DFT results

## PbSSeSn (11-20) (space group R3m, No. 160), 4.3 Å thick film
r2SCAN meta-GGA results
ionization energy: 4.90 eV